First-principles data

[DFT (PBEsol)] W2Cr, (101)-oriented slab, about 12 Å thick ({310} on the underlying cubic axes), with Si for the outermost W: density of states N(E) averaged over approximately E_F ± 0.2 eV = 0.622 states/eV per atom